{"compound": "NaLiFeI5", "space_group": "C2/c", "method": "r2SCAN+U+rVV10", "mean Bader charge (Na) [e]": 0.89, "mean Bader charge (Li) [e]": 0.91, "mean Bader charge (Fe) [e]": 1.13, "mean Bader charge (I) [e]": -0.59}